Calculated properties

| compound | symmetry | theory | computed energy band gap [eV] |
|---|---|---|---|
| tetragonal Ag1 Ba2 Li3 Y2 | #107 | HSE06 | 0.00 |
| trigonal Mo1 Pt1 S2 Te2 | #156 | rVV10 | 0.00 |